Computed values

- diamond-cubic Ge (space group Fd-3m), (311) surface, 7.0 Å film, hydrogen-capped: PET-OMat-S (machine-learned potential) surface energy relative to the bulk and H2 molecules 0.386 J/m²